compound, system, theory, remark, result
methylated amorphous SiO2 with 2.8 Si-CH3/nm² and 1.4 OH/nm² (model of SiOCH), "reaction OH* + Hacac → acac* + H2O (Hacac = acetylacetone (enol)), slab cell with a surface area of 1.45 nm²", r2SCAN+rVV10, one patch of a glass that a learned potential made; the slab may have a lower form, d_TS(H–O) of the bond formed in the reaction 1.00 Å; d_TS(Si–O) of the bond formed in the reaction 1.67 Å; O–H separation at the saddle point for the bond that breaks 1.61 Å; Si–O separation at the saddle point for the bond that breaks 2.32 Å; lower bound on the imaginary frequency of the transition state 111 cm⁻¹; zero-point energy of the transition state less that of the separated reactants 0.06 eV
amorphous HfO2 film surface with an areal OH density of 6.7/nm², "reaction C6H13S* → C6H12 + S* + H* at a full inhibitor layer of hexanethiol (bound by HexSH + OH* → C6H13S* + H2O; 4.2 per nm²), slab cell with a surface area of 1.19 nm²", r2SCAN+rVV10, one patch of a glass that a learned potential made, d_TS(H–O) of the bond formed in the reaction 1.19 Å; S–C separation at the saddle point for the bond that breaks 2.40 Å; C–H separation at the saddle point for the bond that breaks 1.49 Å; lower bound on the imaginary frequency of the transition state 1179 cm⁻¹
amorphous Si3N4 with 4.3 NH2 and 4.3 NH per nm², "reaction C2H3O2* + H2 → AcOH + H* at a full inhibitor layer of acetic acid (bound by AcOH + NH2* → C2H3O2* + NH3; 4.3 per nm²), 1.16 nm² cell", r2SCAN+rVV10, one patch of a glass that a learned potential made; the slab has a lower form, d_TS(H–O) of the bond formed in the reaction 1.27 Å; d_TS(H–Si) of the bond formed in the reaction 1.73 Å; transition-state distance of the cleaved H-H bond 0.95 Å; O–Si separation at the saddle point for the bond that breaks 1.80 Å; lower bound on the imaginary frequency of the transition state 811 cm⁻¹; zero-point energy of the transition state less that of the separated reactants 0.14 eV